binary-encounter-Bethe (BEB) theory on Hartree-Fock orbitals with an ωB97M-V threshold run on gaseous GeMe3, name: trimethylgermanium (remark: not checked against measurements) finished: maximum total ionisation cross section by electron impact = 12.7 Å², electron energy at the ionization cross section maximum = 67 eV
PBEsol on rescaled r2SCAN geometries run on Ir (space group Fm-3m), free-standing 1.11 nm thick (111) film, 5 atomic layers, with 7.8 O atoms/nm² adsorbed in an ordered layer on the top face (remark: this method missed its lab check on elements' work functions) finished: work function Φ averaged over both faces = 5.79 eV
PBE0-D3(BJ)//ωB97X-D3(BJ) run on gas-phase dissociative electron attachment e⁻ + BMe2(NEt2) → BMe2⁻ + NEt2 (remark: not checked against measurements) finished: thermochemical onset at 0 K = 5.17 eV
RPBE//rev-vdW-DF2 run on F3 Mo1 (space group #167) (remark: not checked against measurements; has imaginary modes; open d shells are described poorly without a U) finished: harmonic-phonon reaction enthalpy for formation from solid Mo and F2 gas (298 K, 1 bar) = -2.135 eV per atom
r2SCAN on r2SCAN+rVV10 geometries run on unsupported 6-cation-layer (001) slab cleaved from ferroelectric o-ZrO2 (Pca21), c as the polar axis, (1×2) cell, adsorbates: 2 OH⁻ (positive face) and 2 H⁺ (negative face), defects per 53 Å² cell: 1 Sr_Zr and 1 V_O, dopant site: outermost cation layer at the negative polar face (remark: not checked against measurements) finished: E_sol vs. SrO (rock salt, consumed) and ZrO2 (monoclinic, released) = -1.436 eV per Sr
HSE06 run on tetragonal rutile SnO2, manganese-on-tin substitution (remark: less sure for a partly filled d or f shell; the host's gap may be too narrow; this method missed its lab check) finished: acceptor ionization energy (0/-1) = 2.34 eV, charge-state transition level (0/-1) under the CBM = 0.52 eV
PBEsol ΔSCF on r2SCAN+rVV10 geometries run on amorphous SiO2 surface with Si-CH3 species at an areal density of 4.1 nm⁻², C atom (in CH3; bonded to 3 H, and to Si of the surface) of reacted AlMe3 (split into C2H6Al (on O) and CH3 (on Si)), areal coverage of 0.69 per square nanometer (remark: its lab check passed, but had no case like this; one small patch, and a learned potential made the glass; other products may be lower) finished: C 1s binding energy (referenced to the vacuum level of the adsorbate-free surface, calibrated to one measured line) = 289.27 eV
rev-vdW-DF2//r2SCAN+rVV10 run on amorphous WO3 with 4.1 OH per nm² (a model of tungsten's native oxide), reaction butanal → butanal* (bound by its C and its O), 1.46 nm² cell (remark: not checked against measurements; one patch of a glass that a learned potential made) finished: ΔE_rxn (separated reactants → adsorbed products) = -0.54 eV
LDA run on polar orthorhombic (Pca21) Hf0.5Zr0.5O2 with La on 6.25% of the cation sites and compensating vacancies on 1.56% of the O sites, (001) film at +1% biaxial strain, one quasi-random Hf15Zr15La2O63 cell, single domain, axis 1 the long one and 3 along the polarization as counted from fluorite (remark: not checked against measurements) finished: piezoelectric charge constant d33,f of a clamped film, perpendicular to the film plane = -5.55 pm/V
r²SCAN run on WSi2 (C11b), (114)[1-10] symmetric tilt GB, Cl on W site, preferred segregation site, areal solute density 1/0.82 nm⁻² finished: distance from the Cl solute to the nearest Si atom = 2.16 angstrom, distance from the Cl solute to the nearest W atom = 2.46 angstrom, Cl solute charge from Bader analysis = -0.91 e, Voronoi cell volume of the Cl solute = 16.4 Å^3
HSE06 run on ordered Ge0.25Si0.75 (space group #115), carbon-on-silicon substitution, chemically ordered alloy, 1c lattice site, 4-fold coordinated by Si at an average of 2.36 Å, atoms exchanged with the pure elemental phases (remark: not checked against measurements) finished: defect formation energy with EF halfway between the VBM and CBM = 1.71 eV, q minimizing the formation energy E_f(q) at EF = Eg/2 above the VBM = 0.00 e, E_f(q = 0, EF = E_VBM) = 1.71 eV
HSE06 run on V_N near the SiO2/Si3N4 interface, z = 3.1 Å into a-Si3N4 (z = 0 at interface 1), bonding neighbors: 3 Si (remark: one site in one model; shallow levels aren't counted) finished: energetically favored charge state with the Fermi level at the top of the valence band of amorphous Si3N4 = 3 e, most stable charge state when EF lies at the CBM of a-Si3N4 = -4 e
HSE06-D3(BJ)//r2SCAN+rVV10 run on bare germanium (001) wafer surface, 2×1 reconstructed, reaction GeH4(g) → GeH3* + H* (dissociative adsorption) at neighbouring atoms of two dimers in one row (bare Ge and bare Ge), 2.56 nm² simulation cell (remark: r2SCAN+rVV10 missed its lab check on barriers) finished: activation energy from the adsorbed state = 0.73 eV, energy of the transition state above the separated reactants = 0.24 eV, reverse activation energy = 1.73 eV, overall kinetic barrier (largest cumulative energy climb between any state and a later one) = 0.73 eV
HSE06 run on ZnInGaO4 (space group R3m), Sn on Ga's site, with the pure elements as reservoirs (remark: not checked against measurements) finished: defect formation energy with EF halfway between the VBM and CBM = 0.60 eV, q minimizing the formation energy E_f(q) at EF = Eg/2 above the VBM = 1 e, E_f(q = +1, EF = E_VBM) = -0.92 eV
PBE0-D3(BJ)//ωB97X-D3(BJ) run on gas-phase dissociation MoCp(allyl)(CO) → MoCp(allyl) + CO (remark: not checked against measurements; a ground state's spin is unsure) finished: D_0 = 2.04 eV
PBEsol + Boltzmann transport with a constant mean free path run on Heusler Ni2ZrIn (space group Fm-3m), r2SCAN structure (remark: the same calculation in r2SCAN missed its lab check; the mean Hall coefficient's sign depends on the scattering that is assumed) finished: ordinary Hall effect (OHE) coefficient at 295 K (weak field, negative for electrons) = 0.049 ×10⁻¹⁰ m³/C
r2SCAN+rVV10 run on 2-atom Rh cluster on TiN(111) terminated by a complete O layer at the positions of the next N layer, energetically best arrangement flat on the substrate (remark: an idealized termination) finished: shortest Rh-Rh internuclear distance in the cluster = 2.56 angstrom, distance to the nearest surface O atom = 2.07 angstrom, Σq_Bader over the cluster atoms = 0.93 e, Σm_Hirshfeld over the cluster atoms (spin only) = 2.8 μ_B, adhesion energy of the cluster to the support, without cluster relaxation energy (positive = attractive) = 2.96 eV
HSE06 run on H interstitial near the Al2O3/GaN(0001) interface, Ga-face (0001) GaN against a-Al2O3, interface 1, 3.7 Å into the amorphous side, neighbours 1 O (charge +1) or 2 Al (charge -1) (remark: one site in one model; its depth differs with its charge; this method missed its lab check) finished: thermodynamic charge transition level ε(+1/-1) referenced to the GaN valence band maximum = 2.78 eV, energy from the +1/-1 defect transition level up to the GaN CBM = 0.43 eV, ε(+1/-1) − E_VBM, a-Al2O3 = 3.59 eV, E_CBM(a-Al2O3) − ε(+1/-1) = 1.84 eV
PBEsol run on otherwise H-terminated Si(110), band of the Si-H stretch of SiH bonded to three Si (3 modes per cell) at the reacting site before the step SiHCl3(g) → SiCl3* + H* (at two bonded surface atoms (bare Si and bare Si)), slab model with a cell area of 1.3 nm² (remark: not checked against measurements) finished: infrared band strength per cell for out-of-plane polarisation = 24 km/mol
r2SCAN ΔSCF on r2SCAN+rVV10 geometries run on OH-terminated m-HfO2(-111) (terminal OH: 2.3 nm⁻², bridging OH: 2.3 nm⁻²), surface Hf atom (bonded to 6 O, and to Cl of the adsorbate; 1.8 Å below the adsorbate-free surface's top heavy atom; one of 2 alike) beside intact adsorbed Si(nPr)Cl3, areal coverage of 0.76 per square nanometer (remark: its lab check passed, but had no case like this; its calibration, in a metal, may not carry over; at best metastable, as a reacted form is lower; less sure for a transition metal in a compound) finished: Hf 4f7/2 binding energy (referenced to the vacuum level of the adsorbate-free surface, calibrated to one measured line) = 21.39 eV
LAK ΔSCF on r2SCAN geometries run on amorphous phase of In-Ga-Zn-O with 5:1:6 cation stoichiometry, O atom (neighbours Zn at 1.94 Å (which has 3 O), In at 2.09 Å (6 O), In at 2.16 Å (6 O); 3.1 Å from the defect) at an O vacancy (charge 0; the missing O was bonded to 1 In, 1 Ga and 1 Zn; nearest metals Zn at 1.5 Å, Ga at 1.7 Å, In at 2.7 Å, Zn at 3.2 Å and Zn at 3.4 Å) (remark: not checked against measurements; a learned potential made the glass; it may ionize in a larger cell) finished: O 1s chemical shift in binding energy, referenced to the average of all O sites in the defect-free film = -1.30 eV
ωB97M-V/SMD//B3LYP-D4 with no outer waters run on aqueous conversion of [Si(C6H4O2)2(OH)]⁻ (trigonal bipyramidal, singlet, ligand bound by 4 phenolic O) to [Si(C6H4O2)(C6H5O2)(OH)2]⁻ (trigonal bipyramidal, singlet, ligand bound by 3 phenolic O, protonated at phenolic O), balanced by liquid water; ligand, in any protonation state: catecholate (remark: not checked against measurements) finished: ΔG°(25 °C) = 28.3 kJ/mol
PBE0-D3(BJ) run on gaseous HfCpCl3 finished: electric dipole moment = 4.05 D, ε_HOMO = -7.98 eV, calculated HOMO–LUMO energy gap = 6.30 eV, ZPE = 232.0 kJ/mol, Sm° (T = 298 K) = 418 J/(mol K)
PBE0-D3(BJ)/SMD//B3LYP-D4 with no outer waters run on aqueous ([As(HPO4)(OH)4]⁻ + 2 H⁺)/([As(HPO4)(OH)2]⁻ + 2 H2O) half-cell (n = 2), ligand, in any protonation state: phosphate (remark: the same calculation in ωB97M-V/SMD missed its lab check; the method's mean absolute error on like measurements is 0.38 V) finished: E° vs SHE = 0.66 V
ωB97M-V/C-PCM//B3LYP-D4 run on aqueous-phase reaction between Si(OH)2(CH3)(OSiH3) and H2O2 forming Si(OH)2(CH3)(OOH) and SiH3(OH), 1 molar in pure water, molecules treated as undissociated, explicit solvent omitted (remark: checked against only a few measurements) finished: ΔG at 25 °C = 26.1 kJ/mol
HSE06 + Boltzmann transport with a constant mean free path run on Ba1 Sn3 (space group #194), r2SCAN-optimized geometry (remark: the same calculation in r2SCAN missed its lab check; so anisotropic that a polycrystal's value can lie far from the mean) finished: apparent charge-carrier density from the modulus of the mean Hall constant at 295 K = 1.21 ×10²² cm⁻³
optB88-vdW//r2SCAN+rVV10 run on clean W(110), reaction Mo(C6H6)2 → C12H11Mo* + H* (by C-H scission) at a full inhibitor layer of bis(dimethylamino)dimethylsilane (bound by SiMe2(NMe2)2 → SiC4H12N* + C2H6N*; 1.3 per nm²), 1.48 nm² periodic slab model (remark: not checked against measurements; a structure isn't fully relaxed; the inhibitors move aside, over an unknown barrier) finished: saddle-point energy relative to the isolated reactants = 0.52 eV, shift of the transition-state energy by the inhibitor, inhibited less uninhibited surface, each at its best site = 3.39 eV, ΔE_rxn (separated reactants → adsorbed products) = -0.07 eV
PBEsol run on polar orthorhombic (Pca21) Hf0.5Zr0.5O2 with Ba on 3.12% of the cation sites and compensating vacancies on 1.56% of the O sites, (001) film at +1% biaxial strain, one quasi-random Zr16Hf15BaO63 cell, single domain, axis 1 the long one and 3 along the polarization as counted from fluorite (remark: not checked against measurements) finished: elastic constant C11 = 309 GPa, elastic constant C22 = 343 GPa, elastic constant C33 = 339 GPa, elastic constant C23 = 109 GPa, elastic constant C13 = 93 GPa, elastic constant C12 = 109 GPa
RPBE//rev-vdW-DF2 run on α-AlH3 (remark: not checked against measurements) finished: ΔHf = 0.06 eV per atom; vs experiment: formation enthalpy = -11.4 kJ/mol
TASK on r2SCAN geometries run on B1 N1 (space group #186), (0001) extrinsic stacking fault, spacing between periodic images d = 53 Å (remark: not checked against measurements) finished: calculated decrease in band gap = 0.340 eV, ΔE_VBM (E_VBM minus that of the perfect crystal) = 0.012 eV, conduction band offset relative to the perfect crystal (positive upward) = -0.328 eV
PBE0-D3(BJ)/SMD//B3LYP-D4 run on aqueous cleavage of the Si-O bond of Si(CH3)3-OSiH3 (a cluster model of a low-k organosilicate) by water (helped by acetic acid), 3 additional explicit water molecules, 1 M etchant, direct pathway without adduct formation (remark: this method missed its lab check; the change with temperature is unreliable) finished: log10 of the Eyring rate constant per bond (s⁻¹) at 80 °C and 1 M etchant = -4.0
PBE0-D3(BJ)//ωB97X-D3(BJ) run on gaseous Rh(OH)3, name: trihydroxorhodium (remark: not checked against measurements) finished: VIE = 9.22 eV, adiabatic ionisation potential (AIP) = 9.00 eV, VEA = 0.82 eV, EA_ad = 1.97 eV, E(neutral) − E(anion) at the anion's equilibrium geometry = 2.72 eV